{"formula": "bare Mo(110)", "case": "surface Mo atom (bonded to 10 Mo, and to C of the adsorbate; level with the adsorbate-free surface's top heavy atom) beside intact adsorbed 1,2,4-triazole, coverage 0.89 per nm²", "xc": "r2SCAN+rVV10", "shortest Mo–Mo bond length [Å]": 2.66, "d_max(Mo–Mo) [Å]": 3.16, "surface–adsorbate Mo–C bond length [Å]": 2.42}